Within TASK on r2SCAN geometries, InGaZnO4 (R3m) with Si on 25% of the Zn sites (3.1×10²¹ cm⁻³) (crystal with Ga and Zn in separate layers, periodic array of neutral dopants, at the undoped r2SCAN lattice, no spin-orbit coupling) (remark: not checked against measurements) is found to have a Fermi level relative to the conduction band minimum of the undoped host at the same electron concentration with a jellium background of 2.687 eV.
Within B3LYP-D4/C-PCM, the intermediate in the aqueous cleavage of the Si-N bond of Si(OH)3-NHSiH3 (a cluster model of silicon nitride) by H2PO4⁻ (3 further explicit waters, etchant at 1 mol/L, associative path; at this point: adduct) is found to have a silicon–nitrogen separation along the bond to the leaving group of 2.017 Å.
Within RPBE//rev-vdW-DF2, the reaction C2H5* → C2H4* + H* on Si-terminated C49-TiSi2(021) (axes a < c < b) is found to have a forward activation barrier from the adsorbed reactant of 1.77 eV.
A Mg-on-Al substitution paired with a C-on-Al substitution in α-aluminum(III) oxide in R-3c (charge 0, atom: C with 3 O at 1.28 to 1.32 Å, part of the defect) was studied in HSE06 ΔSCF on r2SCAN geometries (remark: such values missed their lab check), where its C 1s XPS chemical shift vs. C on the Al site (q = +1) equals -0.45 eV.
Within LAK on r2SCAN geometries, an In atom (bonded to 4 O and 1 H; to 5 O without the defect; 1.82 Å from the defect) at an O vacancy holding two H (charge +2; as one H on metal and a hydroxyl; the missing O was bonded to 3 In and 1 Zn; nearest metals In at 1.8 Å, Zn at 2.0 Å, In at 2.4 Å, In at 2.6 Å and Ga at 3.5 Å) in amorphous-phase InGaZnO4 (remark: such values missed their lab check, which had only other elements; a learned potential made the glass; includes a lasting rearrangement of the glass) is found to have a C_Q (e²qQ/h) of ¹¹⁵In of -80 MHz.
An O atom (bonded to 1 Hf at 1.94 Å and 1 Zr at 2.11 Å with an angle of 152°; 4.1 Å into the orthorhombic Hf0.5Zr0.5O2 from the electrode's outer plane that the polarization points away from) in a stack of W(001)/o-Hf0.5Zr0.5O2/W(001) capacitor was studied in r2SCAN ΔSCF (remark: atoms' shifts narrowly missed their lab check; one small model of the interface; the shift's zero is unsure by a few tenths of an eV), where its O 1s BE shift (vs. mean line in orthorhombic Hf0.5Zr0.5O2, 3–5.5 Å from the metal) equals -1.27 eV.
gaseous CoFCl2⁻ (anion of: dichlorofluorocobalt) was studied in ωB97M-V//ωB97X-D3(BJ), where its multiplicity of the most stable spin state equals 4.
Within rev-vdW-DF2, the reaction CH3CH2I* → CH2CH2I* + H* on Ir(111) (remark: further bonds break past the saddle) is found to have a carbon-hydrogen distance in the activated complex (bond being broken) of 1.19 Å, a magnitude of the TS imaginary frequency with the slab atoms held fixed of 78 1/cm, a q_ads(TS), net Bader charge of 0.25 e and a zero-point energy correction to the forward activation energy of -0.10 eV.
Within r2SCAN on r2SCAN+rVV10 geometries, one HCl molecule in phosphosilicate glass (PSG) with P:Si = 1:8 (Si32P4O74 model) (lowest-energy interstitial site of one cell, centre 2.68 Å from the nearest pristine host atom, shortest contact with the host H···O 1.59 Å) (remark: not checked against measurements; the glass is a bond-switching model; for the intact gas, which may also react with the glass) is found to have a solution energy E_sol (gas-phase reference, negative = bound) of -0.10 eV.
the aqueous complexation reaction [Ru(H2O)6]3+ + C2H3N3 = [Ru(C2H3N3)(H2O)5]3+ + H2O (ligand, in any protonation state: 1,2,4-triazole) was studied in PBE0-D3(BJ)/SMD//B3LYP-D4 with no outer waters (remark: the same calculation in ωB97M-V/SMD missed its lab check; the method's mean absolute error on like measurements is 8.8 log units), where its log10 of the association constant at 25 °C equals 10.5.
A Pt interstitial in low quartz (silicon(IV) oxide) (charge -1, spin 1/2, about C1 symmetry, nucleus: Pt with 1 Si at 2.20 Å and 2 O at 2.34 to 2.35 Å, part of the defect and with the most spin) was studied in r2SCAN on HSE06 geometries (remark: transition-metal guests' couplings missed their lab check; this charge is never the stable one; the orbital term is left out, and may be large; in a test radical the isotropic part was over 25% off the all-electron value), where its axial component (A_∥ − A_iso)/2 of the ¹⁹⁵Pt hyperfine tensor equals 74.8 MHz.
NaCl-type Ga0.75Sc0.25N with Lu substituting 4.17% of the cations (fully relaxed, single Ga34Sc12Lu2N48 SQS) was studied in r2SCAN+rVV10, where its cell volume normalised by the number of cation sites equals 20.10 Å3.
Within r2SCAN-D4//ωB97X-D3(BJ), the removal of one bromine atom from an isolated BHBr molecule to leave BH (remark: not checked against measurements) is found to have an energy required to break the bond at T = 0 K of 4.21 eV.
Within r2SCAN molecular dynamics, the recoil ejection of F from the surface of HF/Si(100) at a coverage of 5.1 HF per nm² (starting from the clean p(2×2) buckled-dimer surface) (outermost F atom with 1 F-Si bond to the surface, 7.753 eV recoil along the outward surface normal, 1.18 nm² cell, 0 K, single trajectory) is found to have a force on F at 6.31 fs (positive back toward the surface) of 4.12 eV/Å, a force on F at 13.71 fs (positive back toward the surface) of 3.41 eV/Å, a force on F at 22.51 fs (positive back toward the surface) of 2.46 eV/Å, a force on F at 33.01 fs (positive back toward the surface) of 1.50 eV/Å, a force on F at 46.51 fs (positive back toward the surface) of 0.81 eV/Å and a force on F at 61.51 fs (positive back toward the surface) of 0.45 eV/Å.
In solute at the Σ11 (332)/[1-10] symmetrical tilt grain boundary of bcc Mo (1 solute atom per 0.93 nm²) was studied in GGA-PBEsol (remark: the same calculation in r2SCAN missed its lab check), where its solute binding energy at the most stable site relative to a substitutional site in bulk Mo, negative if bound equals -0.75 eV.
Within ωB97M-V//r2SCAN+rVV10, PhSH adsorbed on bare monoclinic WO3(001) (intact molecule, surface coverage 0.92 nm^-2) (remark: not checked against measurements) is found to have an adsorption energy (negative if bound) of -1.08 eV.